Calculated properties

NaAlGe (P4/nmm), r2SCAN lattice parameters and atomic positions | r2SCAN | product ρλ of resistivity and mean free path (constant mean free path, along a) 71.2 ×10⁻¹⁶ Ω m² | product ρλ of resistivity and mean free path (constant mean free path, along c) 883 ×10⁻¹⁶ Ω m² | product ρλ of resistivity and mean free path (constant mean free path, from the conductivity's mean over directions) 103 ×10⁻¹⁶ Ω m²
free pair of neutral zirconium and barium atoms, lowest state found, E(AB) − E(A) − E(B) | scalar-relativistic MP2 (remark: not checked against measurements; less sure, as one determinant describes the pair poorly) | interaction energy (2.4 Å apart) 0.466 eV | interaction energy (2.6 Å apart) 0.269 eV
gaseous GeFCl2⁺, singlet, cation of: dichlorofluorogermyl radical | ωB97X-D3(BJ) | harmonic wavenumber (mode 1 of 6 in ascending order) 143 cm-1 | harmonic wavenumber (mode 2 of 6 in ascending order) 176 cm-1 | harmonic wavenumber (mode 3 of 6 in ascending order) 205 cm-1 | harmonic wavenumber (mode 4 of 6 in ascending order) 481 cm-1 | harmonic wavenumber (mode 5 of 6 in ascending order) 588 cm-1 | harmonic wavenumber (mode 6 of 6 in ascending order) 835 cm-1
free pair of neutral krypton and tin atoms, lowest state found, E(AB) − E(A) − E(B) | scalar-relativistic Hartree-Fock (remark: not checked against measurements) | interaction energy (1.3 Å apart) 70.21 eV | interaction energy (1.4 Å apart) 49.29 eV | interaction energy (1.5 Å apart) 34.72 eV | interaction energy (1.6 Å apart) 24.50 eV | interaction energy (1.8 Å apart) 12.29 eV | interaction energy (2 Å apart) 6.248 eV
intermediate in the aqueous cleavage of the B-N bond of B(OH)2-NHSiH3 (a cluster model of SiBN) by HF with H3O⁺, 3 further explicit waters, etchant at 1 mol/L, its parts already together, associative path; at this point: adduct | B3LYP-D4/C-PCM | B-N distance (bond to the leaving group) 1.615 Å | B-F distance (new bond) 1.423 Å | angle between the new bond and the bond to the leaving group 106 degrees
disordered RuO2 layer on Ru(0001), with 3.8 OH per nm² (a model of ruthenium's native oxide), reaction TiCl4 → TiCl3* + Cl*, 1.57 nm² cell | RPBE//r2SCAN+rVV10 (remark: not checked against measurements; a structure isn't fully relaxed; its electronic state is in doubt; one patch of a glass that a learned potential made; the reference surface relaxed to a lower form) | reaction energy (from the separated reactants to the adsorbed products, with the surface annealed) 0.38 eV
ferroelectric orthorhombic hafnium oxide, Al_Hf–V_O, global-minimum configuration found for each charge state | DD-r2SCAN (remark: not checked against measurements) | lowest principal value of the elastic dipole (positive if it expands the crystal) (charge +1, Fermi level at the valence band top) -8.8 eV | middle principal value of the elastic dipole (positive if it expands the crystal) (charge +1, Fermi level at the valence band top) -0.7 eV | highest principal value of the elastic dipole (positive if it expands the crystal) (charge +1, Fermi level at the valence band top) 5.7 eV
a-SiO2 on a-InGaZnO4, O atom (bonded to 2 Si at 1.59 to 1.61 Å with an angle of 134°; 5.6 Å into the amorphous SiO2 from the interface) in a stack | r2SCAN ΔSCF on HSE06 geometries (remark: atoms' shifts narrowly missed their lab check; one small model of the interface; includes this model's interface dipole) | core-level O 1s binding-energy shift (relative to the mean line inside the amorphous InGaZnO4) 1.51 eV
methylated amorphous SiO2 (a model of SiOCH), with 2.8 Si-CH3 and 1.4 OH per nm², reaction O-H* + WCl5 → O-WCl4* + HCl, 1.45 nm² cell | HSE06-D3(BJ)//r2SCAN+rVV10 with a ωB97M-V cluster correction (remark: r2SCAN+rVV10 missed its lab check on barriers; one patch of a glass that a learned potential made; the slab may have a lower form) | transition-state energy (relative to the separated reactants) -0.35 eV
cubic (zinc blende) Al0.67Sc0.33N with 12.5 cation% substitutional Be and compensating N vacancies (4.17% of N sites), cell and ions relaxed to zero stress, single Al26Sc16Be6N46 SQS cell | PBEsol (remark: the same calculation in HSE06 missed its lab check) | calculated band gap (counting any defect levels) 1.68 eV
Cl substituting for Si at the (103)[010] symmetric tilt grain boundary in C11b WSi2, one solute atom per 1.00 nm² | r2SCAN (remark: not checked against measurements) | Rice-Wang change in the work of separation per solute atom (negative if embrittling) (solute left where the cleavage finds it) -4.02 eV | change in the work of separation per area (solute left where the cleavage finds it) -0.65 J/m² | free-surface segregation energy from a substitutional site in bulk WSi2 (negative if bound) (solute left where the cleavage finds it) -5.66 eV
amorphous oxide with a metal composition of In:Ga:Zn = 1:2:1, O atom (bonded to 2 In, 1 Ga and 1 Zn; 3.50 Å from the defect) at an O vacancy holding one H (charge +1; as H on metal; the missing O was bonded to 2 In and 1 Ga; nearest metals In at 2.0 Å, In at 2.1 Å, Ga at 3.0 Å, In at 3.3 Å and Zn at 3.3 Å) | LAK on r2SCAN geometries (remark: such values missed their lab check; a learned potential made the glass) | quadrupole coupling C_Q of ¹⁷O -1.97 MHz
clean Si0.75Ge0.25(001)-(2×1) strained to Si (−1.0%), reaction GeH4(g) → GeH3* + H* (dissociative adsorption) at the two atoms of one dimer (bare Si and bare Si), 2.36 nm² simulation cell | transition-state theory on RPBE//r2SCAN+rVV10 (remark: r2SCAN+rVV10 missed its lab check on barriers; one random arrangement of the alloy) | log10 of the rate of crossing the barrier in s⁻¹ (from the gas at 1 Torr, per free site, 400 °C) -0.6 | log10 of the rate of crossing the barrier in s⁻¹ (from the gas at 1 Torr, per free site, 600 °C) 0.3 | log10 of the rate of crossing the barrier in s⁻¹ (from the gas at 1 Torr, per free site, 800 °C) 0.8 | log10 of the rate of crossing the barrier in s⁻¹ (from the gas at 1 Torr, per free site, 1000 °C) 1.2
zinc-blende SiGe (F-43m), Ga_Si–Sb_Si, ordered phase of the alloy, minimum-energy defect configuration at each q | DD-r2SCAN (remark: not checked against measurements) | lowest principal value of the elastic dipole (positive if it expands the crystal) (charge 0) 8.6 eV | middle principal value of the elastic dipole (positive if it expands the crystal) (charge 0) 8.8 eV | highest principal value of the elastic dipole (positive if it expands the crystal) (charge 0) 8.9 eV
gas-phase dissociation Si(NH2)(OMe)⁻ → Si(NH2) + OCH3⁻ | ωB97M-V//ωB97X-D3(BJ) (remark: not checked against measurements; more diffuse functions might bind the anion more; the ion is at best metastable) | dissociation energy at 0 K 2.55 eV
unmodified molybdenum (110), ordered monolayer of the carboxylic acid C13H26O2 (R-COOH → RCOO* + ½ H2, R = dodecyl), 2-molecule cell, 4.09 molecules/nm² | r2SCAN+rVV10 on rev-vdW-DF2 geometries (remark: not checked against measurements; a carboxylate has bent over, and binds through its carbon too) | reaction energy per molecule (from the uncoated surface and the gas, negative if favourable) -3.41 eV